Simulation summary

* ZnTe (100) (P42/mnm), slab thickness = 7.4 Å: HSE06 hybrid DFT mean nearest-neighbor separation 2.660 Å, film thickness (nucleus to nucleus) 3.709 Å, minimum interatomic distance 2.660 Å